LiLa2FeO6 in #148 (biaxial ε∥ = -1%, (11-20) plane) was studied in r2SCAN+rVV10 (remark: not the ground state; doubtful), where its hole effective mass (harmonic mean over directions) equals 1.347 mₑ.

Within rev-vdW-DF2, Pb2SnS3 in #38 (remark: doubtful) is found to have a hole effective mass (harmonic mean over directions) of 0.422 mₑ.

Li3AgCl4 in R3m was studied in r2SCAN-L (remark: doubtful), where its hole effective mass (harmonic mean over directions) equals 2.941 mₑ.

CdI2-type HfS2 (uniaxial [0001] strain of +1%) was studied in r2SCAN+D3(BJ), where its hole effective mass (harmonic mean over directions) equals 0.799 mₑ, its E_strain equals 0.166 meV/atom and its uniaxial tensile stress (negative in compression) equals 0.341 GPa.

Within r²SCAN, SnHg4SeTe4 in #44 is found to have a hole effective mass (harmonic mean over directions) of 1.544 mₑ.

ZrMnO4 in #14 was studied in GGA-PBEsol, where its hole effective mass (harmonic mean over directions) equals 2.329 mₑ and its maximum atom-resolved spin moment equals 2.616 Bohr magnetons.

Within DFT-LDA, SnSSe in #186 is found to have a hole effective mass (harmonic mean over directions) of 0.614 mₑ.

Ba2UCdO6 in Fm-3m was studied in SCAN+rVV10 (remark: doubtful), where its hole effective mass (harmonic mean over directions) equals 1.133 mₑ.

Within r²SCAN, PbTe in #186 (using the HgTe cell parameters) is found to have a hole effective mass (harmonic mean over directions) of 0.327 mₑ. As measured, unstrained PbTe (halite, Fm-3m) has a hole mass of 0.2 m_e (300 K).

Within rSCAN, KSnAs in P63mc is found to have a hole effective mass (harmonic mean over directions) of 0.354 mₑ.

KAlSe2 in #140 was studied in revTPSS (remark: doubtful), where its hole effective mass (harmonic mean over directions) equals 0.802 mₑ.

Within GGA-PBEsol, Cs2AuH5 in I4mm (-3% biaxial strain in the (001) plane, other dimensions held) is found to have a hole effective mass (harmonic mean over directions) of 1.074 mₑ, an E_strain of 4.080 meV/atom and an average in-plane stress (σxx + σyy)/2 (tensile > 0) of -0.896 GPa.

C6H10Br2N2Pt in #14 was studied in optB88-vdW (remark: doubtful), where its hole effective mass (harmonic mean over directions) equals 5.702 mₑ.

Within DFT-LDA, Cs3AsS4 in #217 is found to have a hole effective mass (harmonic mean over directions) of 2.459 mₑ.

BaSrScNbO6 in #146 was studied in HSE (remark: doubtful: two programs disagree under PBEsol), where its hole effective mass (harmonic mean over directions) equals 2.272 mₑ.

Bi2LaInO6 in #146 was studied in vdW-DF3-opt2 (remark: doubtful), where its hole effective mass (harmonic mean over directions) equals 3.843 mₑ.

Cu4Hf2Te5S in #8 was studied in r²SCAN, where its hole effective mass (harmonic mean over directions) equals 0.300 mₑ.

C4H9NO4Te in #7 was studied in r2SCAN+D3(BJ), where its hole effective mass (harmonic mean over directions) equals 3.998 mₑ.

Within MGGAC, ZnAl2O4 spinel in #227 (remark: doubtful) is found to have a hole effective mass (harmonic mean over directions) of 0.953 mₑ.

B2PN in #38 was studied in DFT-LDA, where its hole effective mass (harmonic mean over directions) equals 0.700 mₑ.

Within rSCAN, RbHg2InTe4 in #23 is found to have a hole effective mass (harmonic mean over directions) of 1.126 mₑ.

ZrP2O6H2 in #164 (biaxial ε∥ = -0.8%, (0001) plane) was studied in HLE17 (remark: doubtful), where its hole effective mass (harmonic mean over directions) equals 2.289 mₑ.

CsTlIn2Cl4 in #10 was studied in HSE12 (remark: doubtful), where its hole effective mass (harmonic mean over directions) equals 1.313 mₑ.

Within GGA-PBEsol, Sr2BiTaO6 in #225 (using the Ba2BiTaO6 cell parameters) is found to have a hole effective mass (harmonic mean over directions) of 0.351 mₑ.

In2CS in #122 (uniaxial [110] strain of +4.5%) was studied in WC, where its hole effective mass (harmonic mean over directions) equals 0.133 mₑ, its E_strain equals 11.47 meV/atom and its uniaxial tensile stress (negative in compression) equals 3.976 GPa.

Ba2BiTaO6 in R-3 (+1.2% shear strain between [1-100] and [0001]) was studied in HSE (remark: doubtful), where its hole effective mass (harmonic mean over directions) equals 0.392 mₑ.

Ca3SeO6 in #148 was studied in r²SCAN, where its hole effective mass (harmonic mean over directions) equals 2.324 mₑ, its Hill-averaged shear modulus GH equals 58.47 GPa, its E_Hill equals 151.9 GPa, its stiffness matrix element C11 equals 231.8 GPa and its stiffness matrix element C12 equals 87.52 GPa.

C34H16 in #14 was studied in PBEsol+D3(BJ), where its hole effective mass (harmonic mean over directions) equals 3.126 mₑ.

Within vdW-DF-C09, GaAl4As5 in I-4m2 is found to have a hole effective mass (harmonic mean over directions) of 0.212 mₑ.

Within r2SCAN+D3(BJ), C2H2N4O12 in #14 (biaxial ε∥ = +1.2%, (010) plane) (remark: doubtful) is found to have a hole effective mass (harmonic mean over directions) of 4.492 mₑ.

Within r2SCAN+rVV10, Mg3Al2O6 in R3m is found to have a hole effective mass (harmonic mean over directions) of 2.953 mₑ.

Ga5Al3TeSe7 in #156 (biaxial ε∥ = -0.75%, (0001) plane) was studied in r2SCAN+D3(BJ), where its hole effective mass (harmonic mean over directions) equals 0.275 mₑ, its E_strain equals 1.174 meV/atom and its average in-plane stress (σxx + σyy)/2 (tensile > 0) equals -0.939 GPa.